DFT results

When InP doped with cadmium to a concentration of 1×10¹⁵ cm⁻³ at a strain of +0.6% is calculated with VASP (r²SCAN) (remark: the next with an even envelope), the energy separation to the next level is 28.2 meV.
When BiBaLi [P6$_3$/mmc] is calculated with HSE06+D3, the mean atomic volume is 30.9 Å³ per atom.